* hexagonal CaIn2Bi2 (P63/mmc): r2SCAN volume-normalized absorption cross-section of a small spherical particle in water, averaged over λ = 400–700 nm 8.5 μm² per μm³
* cubic LiNi2Si (Fm-3m): r2SCAN volume 10.3 Å3/atom
* orthorhombic Cu2ZnGeTe2S2 (P21212): r²SCAN+rVV10 shear elastic modulus 29 GPa, elastic modulus (E) 76 GPa
* (010)-oriented monoclinic Cu2ZnSiSeS3 surface (Cm): r2SCAN specific surface energy 0.61 J m-2
* rhombohedral Sr2ZnAl (R3m): r²SCAN+rVV10 (remark: the magnetic order is undecided) max. atomic moment 0.02 μB, saturation magnetization 0.01 T, absolute spin polarisation at the Fermi level 3 %
* (221)-oriented cubic NdPd3Se4 surface (Pm-3n): r2SCAN (remark: perhaps lowered by a distortion) specific surface energy 0.72 J m-2
* orthorhombic CuGeAsSe (Pmn21): HSE06 calculated energy gap 0.09 eV
* orthorhombic KCuZrSe3 (Cmcm), temperature: 300: Boltzmann equation in PET-MAD, on a structure that the potential relaxed and DFT didn't mean lattice thermal conductivity κ_L at 300 K (BTE, machine learning potential) 1.79 W/mK, phonon thermal conductivity in the direction of highest conductivity at 300 K from Boltzmann transport calculations with an ML potential 2.43 W/mK, lattice thermal conductivity along the least conductive direction at 300 K (BTE, machine-learned potential) 0.53 W/mK, κ_L,max/κ_L,min at 300 K (MLIP, BTE) 4.57, directionally averaged lattice thermal conductivity κ_L of the isotopically pure crystal at 300 K from the phonon BTE with an ML potential 1.80 W/mK, average fractional linewidth Γ/ω at T = 300 K from the phonon BTE with an ML potential 3.85 %
* (111)-oriented monoclinic indium metaphosphate surface (Cc): r2SCAN (remark: may be polar) specific surface energy 0.99 J m-2
* aluminium nitride: Boltzmann equation in the hybrid HSE06 relative weight of the Wigner coherence term in κ_lat at 300 K (BTE with the HSE06 hybrid functional) 0.03 %, κ_L anisotropy (max/min) at 300 K from the HSE06 phonon BTE 1.12, smallest principal value of the HSE06 BTE lattice thermal conductivity tensor at 300 K 314.64 W/mK, mean relative phonon linewidth at 300 K (BTE, HSE06) 0.19 %, average κ_L at 300 K (HSE06, BTE) 338.98 W/mK, orientation-averaged phonon thermal conductivity at 300 K for a crystallite size of 20 nm, calculated with the HSE06 hybrid functional 36.66 W/mK; vs measured: thermal conductivity 180 W/(m K) (substrate ceramic)
* orthorhombic germanium(IV) selenide (Fdd2), gap: HSE06, wavelength: 589, thickness: 500: r²SCAN with independent particles and HSE06's gap, where absorption reaches 1 per μm (remark: by direct transitions alone, 0.05 eV above the indirect gap) optical absorption edge taken at α = 1 μm⁻¹ 2.55 eV
* rhombohedral Sc2CI2 (R-3m), start: HSE06: G₀W₀@HSE06 lowest direct HSE06+G0W0 bandgap 2.19 eV, E_g^dir − E_g (HSE06+G0W0) 1.05 eV
* (100)-oriented monoclinic InSbSe3 surface (P21/m): r²SCAN+rVV10 VBM depth below vacuum 5.43 eV
* Li3Pd4Sn11 (Amm2): r2SCAN density 7.69 g/cm³, E_hull (compound itself excluded from the hull) 27 meV atom⁻¹, crystal binding energy relative to isolated atoms 3.46 eV/atom, DOS at the Fermi level 0.30 per eV per atom
* orthorhombic CaAg3Ga2 (Cmmm): Meep, on r²SCAN 365 nm extinction ratio as a wire-grid polarizer 20.5 dB, wire-grid transmittance T at λ = 365 nm 65 %
* monoclinic Ta4CN (C2/m): Eliashberg theory (on r²SCAN's linear response, with PBEsol's spin-orbit correction) Sommerfeld coefficient γ (r2SCAN, SOC-corrected where applicable) 8.07 mJ/(mol K²), superconducting transition temperature from anisotropic Eliashberg theory in r2SCAN, including any correction for spin-orbit coupling 1.6 K, total EPC strength 0.49, superconducting critical temperature T_c from the isotropic Eliashberg equations 1.3 K, intrinsic London penetration depth from r²SCAN, with any correction for spin-orbit coupling 45 nm, ξ_clean (r²SCAN, incl. spin-orbit coupling correction, if any) 430 nm